DFT results

With r2SCAN, we obtain for Be4 Ti1 Zr1 (space group No. 216) a mean atomic volume of 12.2 Å3/atom.